First-principles data

With HISS, we obtain for a threefold-coordinated C atom with one dangling bond and three Si neighbours, near the interface between SiO2 and the polar (0001) and (000-1) faces of 4H-SiC (model no. 3) (distance from interface 2 1.0 Å, within 4H-SiC, (000-1) C-face in contact with SiO2) (remark: one site in one model; the same calculation in HSE06 failed its lab check) a 0/-1 trap level above the valence band edge of 4H-SiC of 2.32 eV.
Calculations on V_O near the Al2O3/4H-SiC(0001) interface (interface 1, 4H-SiC (0001) (Si face)/amorphous Al2O3, d = 5.9 Å into the Al2O3, site bonded to 3 Al atoms) with HISS (remark: one site in one model; includes a wider rearrangement of the stack; not converged with the cell's size; a lower structure may be missing; the same calculation in HSE06 missed its lab check) yield a +2/0 trap level above the valence band edge of 4H-SiC of 2.05 eV.